Calculated properties

[DD-PBE0 on HSE06 geometries] 4H-SiC, C–C defect pair (C_i–C_Si), 4H polytype, charge -1, spin 1/2, on the quasi-cubic site of Si, about Cs symmetry, nucleus: C with 3 C at 1.43 to 1.54 Å, part of the defect and with the most spin: isotropic ¹³C hyperfine coupling constant = 76.3 MHz, anisotropic ¹³C HFC A_aniso (A∥ = A_iso + 2A_aniso) = 58.0 MHz, Voronoi atomic spin population ρ = 0.545 electrons
[ωB97X-D3(BJ)] gaseous Co(CO)(NO)(NMe3)⁺, doublet, cation of: carbonyl(nitrosyl)(trimethylamine)cobalt: stockholder spin population of the nitrosyl ligand = -0.92, Hirshfeld spin on NMe3 = 0.05
[LAK ΔSCF on r2SCAN geometries] a-HfO2/a-SiO2 capacitor with TiN(001) top and bottom electrodes and an extra 1.7 O atoms per nm², O atom (bonded to 3 Hf at 1.98 to 2.45 Å; 2.7 Å from the defect's centre; 2.6 Å into the amorphous HfO2 from the electrode's outer plane) at a Ti vacancy (in the electrode's outer plane against the amorphous HfO2) in a stack (remark: atoms' shifts narrowly missed their lab check; one small model of the interface; the stack has a lower, rebuilt form): ΔEB(O 1s) relative to the same atom in the defect-free system = -0.04 eV
[HSE06] Dy2O3 [Ia-3], interstitial Ag (remark: the guest may have taken a host atom's site; this charge state isn't settled): shortest Ag–O bond length, q = -2 = 2.41 angstrom
[rev-vdW-DF2//r2SCAN+rVV10] rearranged form of fluorinated hexagonal La2O3(0001), with F, after replacing 1.7 O per nm² by 2 F each, reaction O(surface) + F2(g) → 2 F(surface) + 1/2 O2(g), 1.20 nm² cell (remark: not checked against measurements): mean reaction energy between zero coverage and this coverage = -4.86 eV
[r2SCAN ΔSCF on r2SCAN+rVV10 geometries] bare β-Si3N4(10-10), In atom (in CH3In; bonded to C, and to 2 N of the surface) of reacted InMe3 (split into CH3In (on N) and 2 × CH3 (on Si)), coverage 0.76 per nm² (remark: its lab check passed, but had no case like this; its calibration, in a metal, may not carry over; other products may be lower): BE(In 3d5/2) relative to E_vac of the surface prior to adsorption (single-line experimental calibration) = 451.46 eV
[r2SCAN] non-crystalline In-Zn oxide of metal composition In:Zn = 5:1, In atom (bonded to 5 O; 3.97 Å from the defect) (the higher in shift of 2 such) at an O vacancy holding one H (charge +1; as H on metal; the missing O was bonded to 3 In and 1 Zn; nearest metals In at 1.8 Å, In at 2.0 Å, Zn at 2.2 Å, In at 2.4 Å and In at 3.4 Å) (remark: not checked against measurements; a learned potential made the glass; includes a lasting rearrangement of the glass; without the cell's charged background, about 0.2 eV higher per unit of positive charge; with the core hole its sign may differ): initial-state contribution to the In 1s binding energy shift from the average over In atoms in the defect-free film = 0.12 eV, In 1s BE shift (initial state only, same atom, defective minus pristine) = 0.10 eV
[r2SCAN on r2SCAN+rVV10 geometries] diamond(111), with one H on each top C atom, O atom (in OH; bonded to H, and to C of the surface) of reacted atomic O (turned into OH (with H from the slab, on C)), coverage 1.14 per nm² (remark: other products may be lower): ground-state QTAIM charge of O = -1.19 e, Bader charge of O with the core hole (hole charge included) = -0.72 e, gain in QTAIM electron population of the adsorbate due to the core hole (exaggerates the charge transfer) = 0.34